Calculated properties

SevenNet-0 (machine-learned potential) gives Cr2AsPS8 (space group Cm, No. 8) (remark: doubtful: it includes the strain energy of another functional's geometry) an energy of formation of -0.34 eV/atom. LDA predicts that NaAgGa2Te4 (space group I-42m) has an energy of formation of -0.30 eV/atom.